compound & symmetry & system & functional & remark & result \\
\hline
copper (Cu) & Fm-3m & Ru_Cu + N_i defect complex, cell with 108 lattice sites, defect–defect distance 1.86 Å, 4 bridging host atoms, N 5-fold coordinated to Cu & r2SCAN & not checked against measurements & binding energy E_b (positive values indicate an attractive interaction) 0.615 eV \\
single Mo atom on free-standing ML h-BN with an B-rich 5-7 tilt grain boundary (B-B bonds, misorientation 21.8°) & - & - & RPBE on r²SCAN+rVV10 geometries & the same calculation in r2SCAN+rVV10 missed its lab check & binding energy at the most stable site, relative to the free atom (positive = bound) 0.31 eV; transition-state energy for penetration relative to the free atom 2.35 eV; energy at the most stable site relative to an adatom on the pristine sheet -0.43 eV; relative energy of the pass-through transition state (zero: adatom on pristine sheet) 2.22 eV \\
isolated Ag atom on free-standing monolayer 1H-MoS₂ with one Nb-for-Mo substitution & - & - & HSE06+rVV10 on r²SCAN+rVV10 geometries & the same calculation in r2SCAN+rVV10 missed its lab check & binding energy at the most stable site, relative to the free atom (positive = bound) 2.44 eV; transition-state energy for penetration relative to the free atom 4.62 eV; energy at the most stable site relative to an adatom on the pristine sheet -1.72 eV; relative energy of the pass-through transition state (zero: adatom on pristine sheet) 5.35 eV \\
one Ir atom on free-standing monolayer h-BN with a single B vacancy, at 2% biaxial tension & - & - & HSE06+rVV10 on r²SCAN+rVV10 geometries & the same calculation in r2SCAN+rVV10 missed its lab check & binding energy at the most stable site, relative to the free atom (positive = bound) 9.48 eV; transition-state energy for penetration relative to the free atom -7.73 eV; energy at the most stable site relative to an adatom on the pristine sheet -8.46 eV; relative energy of the pass-through transition state (zero: adatom on pristine sheet) -6.72 eV \\
Ti single atom on free-standing 1L 1H-MoS₂ with an opposite-face S divacancy at minimum separation, at 2% biaxial tensile strain & - & - & HSE06+rVV10 on r²SCAN+rVV10 geometries & the same calculation in r2SCAN+rVV10 missed its lab check & binding energy at the most stable site, relative to the free atom (positive = bound) 5.15 eV; transition-state energy for penetration relative to the free atom -2.45 eV; energy at the most stable site relative to an adatom on the pristine sheet -2.60 eV; relative energy of the pass-through transition state (zero: adatom on pristine sheet) 0.10 eV \\
Ta adatom on free-standing 1L 1H-WS₂ with one V_W point defect & - & - & r²SCAN+rVV10 & this method missed its lab check & binding energy at the most stable site, relative to the free atom (positive = bound) 15.72 eV; lowest-energy-site energy with respect to bulk tantalum -7.41 eV; energy at the most stable site relative to an adatom on the pristine sheet -13.37 eV \\
single Hf atom on defective monolayer h-BN (free-standing, 4-atom vacancy: one B and its three first neighbours) & - & - & r²SCAN+rVV10 & this method missed its lab check & binding energy at the most stable site, relative to the free atom (positive = bound) 3.77 eV; lowest-energy-site energy with respect to bulk hafnium 2.92 eV; energy at the most stable site relative to an adatom on the pristine sheet -2.90 eV \\
one Cu atom on free-standing monolayer 1H-WS2 with a vacancy of one W and three of its S neighbours (cut from the upper face) & - & - & RPBE on r²SCAN+rVV10 geometries & the same calculation in r2SCAN+rVV10 missed its lab check & binding energy at the most stable site, relative to the free atom (positive = bound) 2.98 eV; transition-state energy for penetration relative to the free atom -2.97 eV; energy at the most stable site relative to an adatom on the pristine sheet -2.44 eV; relative energy of the pass-through transition state (zero: adatom on pristine sheet) -2.43 eV \\
one Au atom on a free-standing trigonal-prismatic (1H) MoS₂ monolayer missing two adjacent S atoms from its upper face & - & - & HSE06+rVV10 on r²SCAN+rVV10 geometries & the same calculation in r2SCAN+rVV10 missed its lab check & binding energy at the most stable site, relative to the free atom (positive = bound) 3.34 eV; transition-state energy for penetration relative to the free atom 1.83 eV; energy at the most stable site relative to an adatom on the pristine sheet -2.54 eV; relative energy of the pass-through transition state (zero: adatom on pristine sheet) 2.63 eV \\
single Au atom on freestanding graphene with a divacancy reconstructed into three pentagons and three heptagons & - & - & r²SCAN+rVV10 & this method missed its lab check & binding energy at the most stable site, relative to the free atom (positive = bound) 1.38 eV; transition-state energy for penetration relative to the free atom 3.36 eV; lowest-energy-site energy with respect to bulk gold 2.43 eV; energy relative to bulk Au at the transition state for passing through 7.17 eV; energy at the most stable site relative to an adatom on the pristine sheet -0.88 eV; relative energy of the pass-through transition state (zero: adatom on pristine sheet) 3.86 eV \\
one tin atom on an unsupported, defect-free monolayer of 1H-WS₂ & - & - & rev-vdW-DF2 on r²SCAN+rVV10 geometries & the same calculation in r2SCAN+rVV10 missed its lab check & binding energy at the most stable site, relative to the free atom (positive = bound) 1.03 eV; transition-state energy for penetration relative to the free atom 6.22 eV \\
Al & Fm-3m & H-O pair (interstitial H and interstitial O), 108-site supercell & PBEsol on rescaled r²SCAN geometries & not checked against measurements; takes r2SCAN's k-mesh correction, which is too large for this functional & maximum binding energy among the configurations examined (attraction positive) 0.108 eV \\
one nickel atom on an unsupported 1T-HfSe₂ monolayer with two selenium vacancies, one on each side, at the closest possible distance & - & - & rev-vdW-DF2 on r²SCAN+rVV10 geometries & the same calculation in r2SCAN+rVV10 missed its lab check; the empty opening is metastable & binding energy at the most stable site, relative to the free atom (positive = bound) 5.39 eV; transition-state energy for penetration relative to the free atom -4.45 eV; energy at the most stable site relative to an adatom on the pristine sheet -1.13 eV; relative energy of the pass-through transition state (zero: adatom on pristine sheet) -0.19 eV \\
Pd adatom on suspended graphene containing a divacancy (DV) & - & - & RPBE on r²SCAN+rVV10 geometries & the same calculation in r2SCAN+rVV10 missed its lab check & binding energy at the most stable site, relative to the free atom (positive = bound) 3.05 eV; transition-state energy for penetration relative to the free atom -2.86 eV; energy at the most stable site relative to an adatom on the pristine sheet -2.39 eV; relative energy of the pass-through transition state (zero: adatom on pristine sheet) -2.21 eV \\
lone palladium atom on a free-standing one-layer 1H-TaS₂ membrane with one vacant S column (two S atoms missing) & - & - & RPBE on rev-vdW-DF2 geometries & the same calculation in r2SCAN+rVV10 missed its lab check & binding energy at the most stable site, relative to the free atom (positive = bound) 3.73 eV; transition-state energy for penetration relative to the free atom -2.25 eV; energy at the most stable site relative to an adatom on the pristine sheet -1.43 eV; relative energy of the pass-through transition state (zero: adatom on pristine sheet) 0.05 eV \\
one Rh atom on suspended single-layer 1H-WS₂ with a vacancy cluster of one W plus its six nearest-neighbour S atoms & - & - & HSE06+rVV10 on r²SCAN+rVV10 geometries & the same calculation in r2SCAN+rVV10 missed its lab check; the empty opening is metastable & binding energy at the most stable site, relative to the free atom (positive = bound) 6.41 eV; energy at the most stable site relative to an adatom on the pristine sheet -4.03 eV \\
one W atom on free-standing monolayer 1H-NbS2 with two S vacancies, one in each face and as close as they can be & - & - & RPBE on rev-vdW-DF2 geometries & the same calculation in r2SCAN+rVV10 missed its lab check & binding energy at the most stable site, relative to the free atom (positive = bound) 6.05 eV; transition-state energy for penetration relative to the free atom -3.90 eV; energy at the most stable site relative to an adatom on the pristine sheet 0.22 eV; relative energy of the pass-through transition state (zero: adatom on pristine sheet) 2.37 eV \\
Ir adatom on free-standing 1L 1H-MoS₂ with one V_Mo point defect & - & - & RPBE on r²SCAN+rVV10 geometries & the same calculation in r2SCAN+rVV10 missed its lab check & binding energy at the most stable site, relative to the free atom (positive = bound) 9.24 eV; energy at the most stable site relative to an adatom on the pristine sheet -6.80 eV \\
single W atom on freestanding single-vacancy (SV) graphene, one C atom removed & - & - & HSE06+rVV10 on r²SCAN+rVV10 geometries & the same calculation in r2SCAN+rVV10 missed its lab check & binding energy at the most stable site, relative to the free atom (positive = bound) 8.56 eV; transition-state energy for penetration relative to the free atom -4.22 eV; energy at the most stable site relative to an adatom on the pristine sheet -8.01 eV; relative energy of the pass-through transition state (zero: adatom on pristine sheet) -3.66 eV \\
one Ga atom on free-standing graphene with a divacancy whose 4 rim atoms are replaced by N and O in turn & - & - & r²SCAN+rVV10 & this method missed its lab check & binding energy at the most stable site, relative to the free atom (positive = bound) 2.74 eV; transition-state energy for penetration relative to the free atom -0.97 eV; lowest-energy-site energy with respect to bulk gallium 0.29 eV; energy relative to bulk Ga at the transition state for passing through 2.06 eV; energy at the most stable site relative to an adatom on the pristine sheet -1.76 eV; relative energy of the pass-through transition state (zero: adatom on pristine sheet) 0.01 eV \\
one indium atom on an unsupported 1T-TiS₂ monolayer with two sulfur vacancies, one on each side, at the closest possible distance & - & - & RPBE on r²SCAN+rVV10 geometries & the same calculation in r2SCAN+rVV10 missed its lab check; includes a lasting relaxation of the sheet; the empty opening is metastable; a site away from the opening is lower & binding energy at the most stable site, relative to the free atom (positive = bound) 2.40 eV; energy at the most stable site relative to an adatom on the pristine sheet -0.02 eV \\
one Cu atom on free-standing monolayer 1H-MoSe2 with O in place of one Se of the upper face & - & - & HSE06+rVV10 on r²SCAN+rVV10 geometries & the same calculation in r2SCAN+rVV10 missed its lab check & binding energy at the most stable site, relative to the free atom (positive = bound) 1.29 eV; energy at the most stable site relative to an adatom on the pristine sheet -0.03 eV \\
single Ti atom on free-standing graphene with a six-atom vacancy (one ring removed) whose 6 edge atoms are substituted by N & - & - & rev-vdW-DF2 on r²SCAN+rVV10 geometries & the same calculation in r2SCAN+rVV10 missed its lab check & binding energy at the most stable site, relative to the free atom (positive = bound) 6.81 eV; energy at the most stable site relative to an adatom on the pristine sheet -5.05 eV \\
lone tin atom on a free-standing one-layer 1H-MoTe₂ membrane with one vacant Te column (two Te atoms missing) & - & - & r²SCAN+rVV10 & this method missed its lab check & binding energy at the most stable site, relative to the free atom (positive = bound) 3.15 eV; transition-state energy for penetration relative to the free atom -2.63 eV; lowest-energy-site energy with respect to bulk tin 0.24 eV; energy relative to bulk Sn at the transition state for passing through 0.76 eV; energy at the most stable site relative to an adatom on the pristine sheet -1.95 eV; relative energy of the pass-through transition state (zero: adatom on pristine sheet) -1.43 eV \\
single Y atom on a suspended 1T-PtSe₂ monolayer containing a single Pt vacancy & - & - & HSE06+rVV10 on r²SCAN+rVV10 geometries & the same calculation in r2SCAN+rVV10 missed its lab check; the atom pulls one of the sheet's from its place; a much deeper state that heals the lattice may be missing; a lower state that displaces an atom of the sheet isn't counted & binding energy at the most stable site, relative to the free atom (positive = bound) 9.53 eV; energy at the most stable site relative to an adatom on the pristine sheet -4.77 eV \\
lone palladium atom on a free-standing one-layer 1H-NbS₂ membrane with one vacant S column (two S atoms missing) & - & - & RPBE on rev-vdW-DF2 geometries & the same calculation in r2SCAN+rVV10 missed its lab check & binding energy at the most stable site, relative to the free atom (positive = bound) 3.55 eV; transition-state energy for penetration relative to the free atom -1.96 eV; energy at the most stable site relative to an adatom on the pristine sheet -1.10 eV; relative energy of the pass-through transition state (zero: adatom on pristine sheet) 0.49 eV \\
Li on free-standing graphene with an N_4 divacancy (N substituting rim carbons) & - & - & RPBE on r²SCAN+rVV10 geometries & the same calculation in r2SCAN+rVV10 missed its lab check & binding energy at the most stable site, relative to the free atom (positive = bound) 4.72 eV; energy at the most stable site relative to an adatom on the pristine sheet -3.69 eV \\
one Ir atom on suspended single-layer 1H-WS₂ with a vacancy cluster of one W plus its six nearest-neighbour S atoms & - & - & rev-vdW-DF2 on r²SCAN+rVV10 geometries & the same calculation in r2SCAN+rVV10 missed its lab check; the empty opening is metastable & binding energy at the most stable site, relative to the free atom (positive = bound) 9.26 eV; energy at the most stable site relative to an adatom on the pristine sheet -6.18 eV \\
one Pt atom on free-standing monolayer 1T-PtSe2 with one Pt vacancy & - & - & RPBE on r²SCAN+rVV10 geometries & the same calculation in r2SCAN+rVV10 missed its lab check; a much deeper state that heals the lattice may be missing; a lower state that displaces an atom of the sheet isn't counted & binding energy at the most stable site, relative to the free atom (positive = bound) 4.53 eV; energy at the most stable site relative to an adatom on the pristine sheet -1.95 eV \\
single Re atom on freestanding 1H-MoS₂ monolayer with two adjacent S column vacancies (four S atoms missing) & - & - & rev-vdW-DF2 on r²SCAN+rVV10 geometries & the same calculation in r2SCAN+rVV10 missed its lab check; a second code binds it more weakly & binding energy at the most stable site, relative to the free atom (positive = bound) 6.01 eV; transition-state energy for penetration relative to the free atom -4.15 eV \\
RuAl & Pm-3m & O-O pair (interstitial O), CsCl type structure, 108-site supercell, 3.73 Å apart, sharing no host neighbours, each O beside 2 Al and 3 Ru & r2SCAN & not checked against measurements; the interaction reaches far, so further shells and periodic images may matter & binding energy E_b (positive values indicate an attractive interaction) -0.250 eV \\
one Co atom on free-standing graphene with a four-atom vacancy (one C plus its three nearest neighbours removed) whose 6 rim atoms each carry one H & - & - & r²SCAN+rVV10 & this method missed its lab check & binding energy at the most stable site, relative to the free atom (positive = bound) 2.04 eV; transition-state energy for penetration relative to the free atom -1.21 eV; lowest-energy-site energy with respect to bulk cobalt 2.86 eV; energy relative to bulk Co at the transition state for passing through 3.69 eV; energy at the most stable site relative to an adatom on the pristine sheet -1.21 eV; relative energy of the pass-through transition state (zero: adatom on pristine sheet) -0.38 eV \\